Calculated properties

When a neutral Oᵢ center in Ti₃GeO₈ (P2, monoclinic) (vs. pure elements, 24 atoms/cell) is calculated with DFT (r2SCAN), the ΔEf is 2.4 eV.

We ran DFT (PBEsol) on a (010)-oriented MnIr₅ surface (Cmmm, orthorhombic) (11.4-Å-thick slab) and found that its DOS near EF (about ±0.2 eV) is 1.017 states/eV per atom, its DOS spin polarization near EF is 14.53 % and its largest on-site spin moment is 2.141 Bohr magnetons.